Simulation summary

HfTi5Mo2Ga4 [C2/m], +2.4% biaxial strain in the (001) plane, other dimensions held by DFT (PBEsol) => lowest optical phonon at the zone centre (negative if imaginary) 81.00 cm⁻¹